1. solid Ta(C19H33N3)(NMe2)3 (C19H33N3 has SMILES C1CCC(N=C([N-]C2CCCCC2)[N-]C2CCCCC2)CC1), molecular solid, space group: P1̄, formula units per primitive cell: 2: rev-vdW-DF2 (remark: this method missed its lab check on differences between like compounds; this functional's sublimation energies depend on the pseudopotentials) static sublimation energy without vibrational contributions 166.0 kJ/mol, ΔH_sub(298 K) estimated as ΔE_static − 2RT 161.1 kJ/mol, rigid-molecule static sublimation energy (in-crystal molecular geometry) 179.8 kJ/mol, negative of the intramolecular strain energy in the crystal -13.8 kJ/mol
2. GaAs (F-43m), under a constant hydrostatic pressure of 8 GPa, in tension along [100], other stresses relaxed, stress and strain counted from the hydrostatic state: r2SCAN meta-GGA stiffness of the softest long-wavelength acoustic mode at a tensile strain of 17.5% 7.0 GPa, stiffness of the softest long-wavelength acoustic mode at a tensile strain of 25% -0.1 GPa
3. reaction 2 Ru(dmbd)(CO)3(g) + 3/2 Si2H6(g) → Ru2Si3(s) + 6 C2H2(g) + 6 CO(g) + 17/2 H2(g), dmbd: 2,3-dimethylbutadiene: optB88-vdW//rev-vdW-DF2 (remark: this method missed its lab check, putting depositions too far uphill) ZPE-uncorrected reaction energy (electronic energies only) 17.33 eV, reaction free energy at 200 °C with each gas at 1 bar 4.38 eV, reaction free energy at 300 °C with each gas at 1 bar 2.07 eV, reaction free energy at 400 °C with each gas at 1 bar -0.24 eV
4. Al solute at the (101̄2)[12̄10] symmetrical tilt grain boundary in hcp Ru, substituted for the most compressed Ru atom, one solute atom per 0.69 nm² of grain boundary: r2SCAN meta-GGA (remark: this method missed its lab check) solute segregation energy, referenced to a substitutional site in bulk Ru (negative values favour segregation) -0.59 eV
5. gaseous Ru(C2Me2)(CO)3, name: (2-butyne)tricarbonylruthenium: ωB97M-V//ωB97X-D3(BJ) (remark: not checked against measurements; far from the other functionals) first adiabatic ionization energy 7.04 eV
6. β-gallium(III) oxide (C2/m, no. 12), As on the O site, charge 0, spin 1/2, on the O site with 3 Ga at a mean 1.91 Å, about Cs symmetry, nucleus: O with 4 Ga at 1.84 to 2.19 Å, 2.94 Å from the atom with the most spin: DD-PBE0 on HSE06 geometries (remark: this charge is never the stable one) Fermi contact hyperfine coupling a_iso of ¹⁷O -21.5 MHz, ¹⁷O anisotropic hfi parameter (A∥ − a)/2 -4.45 MHz, nuclear quadrupole coupling constant of ¹⁷O -2.34 MHz, net unpaired spin inside the atomic Voronoi polyhedron 0.027 electrons
7. gaseous Ga(vinyl)3, name: trivinylgallium: B2GP-PLYP-D3(BJ)//ωB97X-D3(BJ) (remark: not checked against measurements) first vertical ionization energy 9.67 eV, first adiabatic ionization energy 8.71 eV, adiabatic electron affinity (AEA) 0.20 eV, vertical detachment energy of the anion 0.69 eV
8. a-InGaO (In:Ga = 2:1), In atom (bonded to 6 O; 3.96 Å from the defect) at an O vacancy (charge +2; the missing O was bonded to 1 In and 2 Ga; nearest metals Ga at 2.1 Å, In at 2.4 Å, Ga at 2.6 Å, In at 3.3 Å and In at 3.3 Å): r2SCAN meta-GGA (remark: not checked against measurements; a learned potential made the glass; without the cell's charged background, about 0.2 eV higher per unit of positive charge; with the core hole its sign may differ) initial-state chemical shift of the In 1s binding energy from its mean in the defect-free film -0.41 eV, initial-state contribution to the In 1s binding energy shift, referenced to the same atom with no defect present 0.03 eV
9. a-InZnO (In:Zn = 2:1), Zn atom (neighbours O at 1.81, 1.86 and 1.98 Å; nearest metal Zn at 2.86 Å; 2.28 Å from the defect) at an O vacancy (charge +2; the missing O was bonded to 1 In and 3 Zn; nearest metals Zn at 2.0 Å, Zn at 2.0 Å, Zn at 2.3 Å, In at 2.7 Å and In at 3.3 Å): HSE06 ΔSCF on r2SCAN geometries (remark: not checked against measurements; a learned potential made the glass; without the cell's charged background, about 0.2 eV higher per unit of positive charge) XPS chemical shift ΔE_b of the Zn 2p level relative to its mean in the defect-free film 0.75 eV
10. gas-phase reaction LaCl3 → LaCl2 + Cl: a collision-limit estimate on ωB97M-V//PBE0-D3(BJ) (remark: not checked against measurements) maximum possible log10 k∞ at 200 °C, k∞ in s⁻¹ -41.7, maximum possible log10 k∞ at 300 °C, k∞ in s⁻¹ -31.5, maximum possible log10 k∞ at 400 °C, k∞ in s⁻¹ -24.3
11. H-passivated Si(111) slab, one H per top Si atom, with 5.2 HCl per square nanometre adsorbed on it, lateral cell area of 1.15 nm²: r2SCAN+rVV10 (remark: a rebuilt layer, which a real surface needn't reach) back-bond scission count per cell 6
12. a-GaZnO (Ga:Zn = 5:1), O atom (neighbours Ga at 1.84 Å (which has 5 O), Zn at 1.87 Å (4 O), Ga at 1.87 Å (5 O); 2.74 Å from the defect) at an O vacancy holding one H (charge +1; as H on metal; the missing O was bonded to 3 Ga; nearest metals Ga at 1.8 Å, Ga at 2.0 Å, Ga at 2.0 Å, Zn at 3.2 Å and Ga at 3.4 Å): r2SCAN meta-GGA (remark: such values missed their lab check; a learned potential made the glass; includes a lasting rearrangement of the glass) oxygen-17 quadrupolar coupling C_Q 3.85 MHz, asymmetry parameter of the nuclear quadrupole interaction 0.39
13. amorphous InGaZnO4, Ga atom (bonded to 4 O; 3.41 Å from the defect) at an O vacancy holding two H (charge 0; as two H on metals; the missing O was bonded to 2 Ga and 1 Zn; nearest metals Ga at 1.7 Å, Ga at 1.9 Å, Zn at 2.0 Å, Zn at 3.8 Å and In at 3.9 Å): r2SCAN meta-GGA (remark: such values missed their lab check; a learned potential made the glass) C_Q(⁷¹Ga) 12.5 MHz, asymmetry parameter of the nuclear quadrupole interaction 0.21
14. a-Ta₂O₅ slab with 4.7 surface OH per nm², reaction Ru(tmm)(CO)3 → Ru(tmm)(CO)2* + CO (Ru(tmm)(CO)3 = tricarbonyl(trimethylenemethane)ruthenium) at a full inhibitor layer of acetic acid (bound by AcOH + OH* → C2H3O2* + H2O; 3.9 per nm²), less one molecule per cell,, lateral cell area: 1.27 nm²: optB88-vdW//r2SCAN+rVV10 (remark: not checked against measurements; one patch of a glass that a learned potential made; other bonds change too; the slab has a lower form) final-state energy with products adsorbed, relative to reactants at infinite separation 0.14 eV, energy of the separated products relative to the separated reactants 0.33 eV
15. clean anatase TiO₂(101) surface, surface O atom (bonded to 3 Ti, and to Hf of the adsorbate; 1.2 Å below the adsorbate-free surface's top heavy atom; one of 2 alike) beside the adsorbed product of the step HfCl3* → HfCl2* + Cl* (earlier: HfCl4 dissociates at its bond to Cl), surface coverage 0.86 nm⁻²: HSE06 ΔSCF on r2SCAN+rVV10 geometries (remark: its lab check passed, but had no case like this; the product may have lower forms) O 1s core-electron binding energy (CEBE) from the adsorbate-free substrate's vacuum level on a scale anchored to one measured line 535.94 eV, O 1s relative binding energy (substrate line set to zero) 0.29 eV
16. pristine NiSi(010) in the Pnma setting with b as the smallest lattice parameter, surface Ni atom (bonded to 4 Si, and to C and Al of the adsorbate; 0.3 Å above the adsorbate-free surface's top heavy atom) beside intact adsorbed AlMe2Cl, surface coverage 0.89 nm⁻²: r2SCAN ΔSCF on r2SCAN+rVV10 geometries (remark: its lab check passed, but had no case like this; the thin slab distorts; the surface is metastable, as it has a lower form; its calibration, in a metal, may not carry over; at best metastable, as a reacted form is lower) binding energy E_b of the nickel 2p3/2 level with respect to the Fermi energy after calibration to one experimental line 853.13 eV
17. pentatitanium trisilicide (P6₃/mcm, no. 193), exactly stoichiometric: PBEsol + transition-state theory with r2SCAN vibrations (remark: the same calculation in r2SCAN missed its lab check on diffusion in compounds; a lower path may exist) Arrhenius activation energy of the c-axis mass-transport diffusion coefficient of Si (not the tracer coefficient) at 300 °C 3.95 eV, log₁₀ of the c-axis Si diffusivity for net mass transport (not the tracer diffusivity) in cm²/s at 100 °C -52.8, log₁₀ of the c-axis Si diffusivity for net mass transport (not the tracer diffusivity) in cm²/s at 300 °C -34.2, log₁₀ of the c-axis Si diffusivity for net mass transport (not the tracer diffusivity) in cm²/s at 400 °C -29.0
18. Ruddlesden-Popper-type Sr₂ZrO₄, (001) thin film, 0% in-plane biaxial strain, P42/ncm, ideal Ruddlesden-Popper setting with a ≤ b: DFT-LDA (remark: the same calculation in r2SCAN+rVV10 missed its lab check; r2SCAN+rVV10 missed a lab check of how strain shifts anatase's soft mode) frequency of the a-polarised soft phonon 142 cm⁻¹, b-axis soft-mode frequency 142 cm⁻¹, c-axis soft-mode frequency 176 cm⁻¹, relative contribution of the soft mode to the lattice dielectric constant along a 0.24, b-axis soft-mode contribution normalized to the b-axis ionic dielectric constant 0.24, soft-mode share of the c-axis lattice permittivity 0.32
19. gas-phase dissociative electron attachment e⁻ + GeH(NMe2) → Ge(NMe2) + H⁻: B2GP-PLYP-D3(BJ)//ωB97X-D3(BJ) (remark: not checked against measurements) thermodynamic threshold (T = 0 K) 2.36 eV
20. monoclinic hafnia (P2₁/c, no. 14), Na on the Hf site, charge -2, spin 1/2, about C1 symmetry, nucleus: Hf with 7 O at 2.05 to 2.23 Å, 3.16 Å from the atom with the most spin: PBEsol on HSE06 geometries (remark: this charge is never the stable one) net unpaired spin inside the atomic Voronoi polyhedron -0.002 electrons
21. gaseous W(CO)5(SMe2): ωB97M-V//PBE0-D3(BJ) spin multiplicity of the ground state 1
22. Al2O3 on GaN(0001), Al atom (bonded to 3 O at 1.74 to 1.85 Å and 1 Al at 2.65 Å; 1.6 Å from the defect's centre; 4.6 Å into the amorphous Al2O3 from the interface at the Ga face (0001) of GaN) at an O vacancy (charge 0; 4.8 Å into the amorphous Al2O3 from the interface at the Ga face (0001) of GaN) in a stack: HSE06 ΔSCF (remark: atoms' shifts narrowly missed their lab check; one small model of the interface; the glass has partly ordered; the frozen core made Al's shifts 12% off in test molecules) Al 2p binding energy shift relative to the average inside the defect-free amorphous Al₂O₃ -0.98 eV
23. gas-phase dissociative electron attachment e⁻ + AlCl(NEt2) → AlCl + NEt2⁻: B2GP-PLYP-D3(BJ)//ωB97X-D3(BJ) (remark: not checked against measurements) thermodynamic threshold (T = 0 K) 1.25 eV
24. AlMe2(OiPr) adsorbed on Mo(110), with half a layer of O in threefold hollows (2×1), undissociated, 0.89 molecules/nm²: vdW-DF2 (remark: not checked against measurements; counts from the monomer, though the vapour can be largely dimers; at best metastable, as a reacted form is lower in r2SCAN+rVV10) energy of adsorption, negative when adsorption is favorable -1.80 eV